Calculated properties

When Sc on Hf's site in Na5Hf2F13 [C2/m] (in the growth that favours it most) is calculated with r²SCAN with HSE06 band edges (remark: further charges may be stable), the energy of defect formation with the Fermi level at the gap centre is -0.98 eV. We ran r²SCAN with HSE06 band edges on Mn on Zn's site in AgZn2GaSe4 [I-42m] (in the growth that favours it most) (remark: further charges may be stable) and found that its energy of defect formation with the Fermi level at the gap centre is -0.01 eV. When a substitutional Mo impurity at the W site in monoclinic tungsten trioxide [P21/c, #14] (site 4e at 0.47 0.53 0.72, in the growth that favours it most) is calculated with r²SCAN with HSE06 band edges, the energy of defect formation with the Fermi level at the gap centre is 0.05 eV. We ran r²SCAN with HSE06 band edges on a Sb antisite on the Ba site in BaSbO2Cl [Cmcm, #63] (in the growth that favours it most) (remark: further charges may be stable) and found that its energy of defect formation with the Fermi level at the gap centre is 0.87 eV.